| Crystal | Symmetry | System | Theory | Remark | d_NN(Rh–O) at q = +1 [Å] | off-center distance of the Rh dopant, charge state +1 [Å] |
|---|---|---|---|---|---|---|
| MgZnO2 | Pmc21 | Rh on Mg's site, an ordered alloy | r2SCAN | this charge state isn't settled | 2.03 | 0.30 |